Computed values

Compound	System	Theory	Remark	C_Q (e²qQ/h) of ¹¹⁵In [MHz]	EFG asymmetry parameter η
reduced-density amorphous InGaZnO4 (ρ = 4.75 g cm⁻³)	In atom (bonded to 5 O; to 6 O without the defect; 2.42 Å from the defect) at an O vacancy (charge 0; the missing O was bonded to 3 In; nearest metals In at 1.9 Å, In at 2.1 Å, In at 2.4 Å, Ga at 3.3 Å and Ga at 3.6 Å)	r2SCAN meta-GGA	such values missed their lab check, which had only other elements; a learned potential made the glass	202	0.68